Computed values

Within r2SCAN+rVV10, initially bare Rh(100), after adsorbing 7.0 H per nm² (1.15 nm² cell) (remark: from a provisional projection; its electronic state is in doubt) is found to have a mean H-Rh ICOHP (added H bonded to 2 Rh) of -2.18 eV and a mean H-Rh bond order ICOBI (added H bonded to 2 Rh) of 0.34.